Computed values

* Al2SiB2 (Pnma): r2SCAN TD-DFT reflectivity R at λ = 58.4 nm 10.3 %, TD-DFT reflectivity R at λ = 30.4 nm 0.35 %, inverse absorption coefficient α⁻¹ at 58.4 nm from time-dependent density functional theory 41.8 nm, inverse absorption coefficient α⁻¹ at 30.4 nm from time-dependent density functional theory 142.0 nm
* hexagonal MoRu3Os4 (P-6m2, hexagonal): LDA TD-DFT reflectivity R at λ = 58.4 nm 38.7 %, TD-DFT reflectivity R at λ = 30.4 nm 1.35 %, inverse absorption coefficient α⁻¹ at 58.4 nm from time-dependent density functional theory 3.8 nm, inverse absorption coefficient α⁻¹ at 30.4 nm from time-dependent density functional theory 14.8 nm
* orthorhombic MgAl2S4 (Imma, orthorhombic): r2SCAN TD-DFT reflectivity R at λ = 58.4 nm 11.6 %, TD-DFT reflectivity R at λ = 30.4 nm 0.24 %, inverse absorption coefficient α⁻¹ at 58.4 nm from time-dependent density functional theory 20.4 nm, inverse absorption coefficient α⁻¹ at 30.4 nm from time-dependent density functional theory 354.4 nm